First-principles data

At the DD-RSH-CAM level, a substitutional Cl impurity at the O site (Cl_{O}) (site 1 of 2) in AcCd2BiO6 (space group R3) (substituted fraction x = 1/18) shows a calculated largest energy gap near the Fermi level of 1.653 eV, a calculated gap between the highest occupied and lowest unoccupied levels of 1.330 eV, a net spin magnetic moment per cell of 1 Bohr magnetons and a highest spin moment of any atom of 0.251 Bohr magnetons.